DFT results

According to HSE06 hybrid DFT, a sheet of CrSeBr has an ionization energy of 6.61 eV.
At the r2SCAN meta-GGA level, Ti7Cr6 (#166) shows an a-axis length of 4.808 angstrom, a c-axis length of 27.73 angstrom, a ρ of 5.808 g/cm³, a mean NN distance of 2.522 angstrom and a separation of the closest pair of atoms of 2.369 angstrom.
At the DFT (PBEsol) level, Ni3GeSe4 (#121) shows an average DOS within approximately ±0.2 eV of the Fermi level of 0.701 states/eV per atom, an isotropic shear modulus μ (Hill approximation) of 18.67 GPa, a Young's modulus (Voigt–Reuss–Hill average) of 52.23 GPa, a C11 of 100.3 GPa, a C12 of 79.54 GPa and a C13 of 76.70 GPa.
In the lab, bulk SrTa2O6 (orthorhombic, Pnma) shows a band gap of 4.4 eV. According to r²SCAN+rVV10, SrTa2O6 (010) (#12) (7.7 Å thick layer) has a theoretical minimum direct energy gap of 4.247 eV.
According to HSE06+D3(BJ), a sheet of Hf2NbTe6 (#12) (number of layers: 1) has an average DOS within approximately ±0.2 eV of the Fermi level of 0.370 states/eV per atom.
According to rev-vdW-DF2, a sheet of PbCN2 (Pnma) (1 layer) has a theoretical bandgap of 2.00 eV.
According to PET-OMat-S (machine-learned potential), a neutral H interstitial in LaPdAgSn2 (P4/nmm) (30-atom cell, from the pure elements) has a formation enthalpy of 0.33 eV.
At the HSE06 hybrid DFT level, NbFeGe (010) (#62) (7.6 Å thick layer) shows a net magnetization of 0.84 μB per atom.